First-principles data

Formula & Symmetry & Theory & Volume [Å³/atom] \\
\hline
Hg3Se3TeZn & #160 & optPBE-vdW & 31 \\
Zr2SnPtSe8 & P3m1 & HSE06+D3(BJ) & 23 \\
Br5CdClIrRb & #1 & HISS & 34 \\
Co3NiV2 & #65 & PBEsol & 11 \\